First-principles data

| Formula | Space group | Theory | E_f [eV atom⁻¹] |
|---|---|---|---|
| YNiGe | P6₃/mmc, no. 194 | PET-OMat-S (machine-learned potential) | -0.77 |